Computed values

crystal, space group, case, functional, remark, result
monoclinic Ga2O3, -, "sulfur dopant on an oxygen site (S_O), on the O site with 3 Ga neighbours at a mean 1.91 Å, net spin 0 μB at charge +4 and 1 μB at charge +3, in a metastable form at charge +4", HISS, "it has rearranged away from the named sites; the same atoms are lower as another defect; a lower electronic state was found; one charge is never the lowest (negative U); one vibration describes it poorly; the host also self-traps holes; such barriers missed their lab check, and real ones can be far lower", classical hole capture barrier at charge +3 from the configuration coordinate diagram 0.35 eV
β-Si3N4, P63/m, "C on Si's site next to Ge on Si's site, net spin 1 μB at charge +1 and 0 μB at charge 0, in a metastable form at charge 0", DD-r2SCAN, "one vibration describes it poorly; from an extrapolated curve; such barriers missed their lab check, and real ones can be far lower", classical hole capture barrier at charge 0 from the configuration coordinate diagram 0.04 eV; Marcus barrier for hole capture in charge state 0 0.01 eV
tetragonal SrTiO3, I4/mcm, "Zn on Ti's site, net spin 1 μB at charge -1 and 0 μB at charge -2", HSE06, "one charge is never the lowest (negative U); depends on the cell's size; may include a distortion of the host itself; such barriers missed their lab check, and real ones can be far lower", "electron capture barrier Eb (classical, CCD, initial charge state q = -1) 0.36 eV"
GaN, -, "fluorine–iron complex (F_i–Fe_Ga), net spin 4 μB at charge 0 and 5 μB at charge -1", HSE06, "the same atoms are lower as another defect; from an extrapolated curve; such barriers missed their lab check, and real ones can be far lower", classical hole capture barrier at charge -1 from the configuration coordinate diagram 0.06 eV